Within hybrid DFT (HSE06), a Zrᵢ center in monoclinic zirconium(IV) oxide (charge -1, spin 1/2, about C1 symmetry, nucleus: Zr with 7 O at 2.04 to 2.34 Å, 4.19 Å from the atom with the most spin) (remark: hardly checked against measurements for such a metal; much of the isotropic part may be the PAW potential's error; the isotropic part is numerically unsure by about 3 MHz; the orbital term is left out, and may be large; the isotropic part lacks core polarization) is found to have a ⁹¹Zr hyperfine interaction tensor eigenvalue closest to zero of -6.21 MHz, a zirconium-91 principal hyperfine coupling (intermediate in magnitude) of -9.55 MHz and a zirconium-91 principal hyperfine coupling (largest in magnitude) of -12.8 MHz.

Within hybrid DFT (HSE06), La on Hf's site in HfZrO4 (Pc) (polar orthorhombic phase, Hf and Zr in alternate (001) planes, charge 0, spin 1/2, about C1 symmetry, nucleus: Zr with 7 O at 2.03 to 2.27 Å, 2.27 Å from the atom with the most spin) (remark: a lower, rearranged state exists; the defect's images may have set the spin's place; the isotropic part is numerically unsure by about 3 MHz; the isotropic part lacks core polarization) is found to have a ⁹¹Zr hyperfine interaction tensor eigenvalue closest to zero of 3.44 MHz, a zirconium-91 principal hyperfine coupling (intermediate in magnitude) of 4.97 MHz and a zirconium-91 principal hyperfine coupling (largest in magnitude) of 5.32 MHz.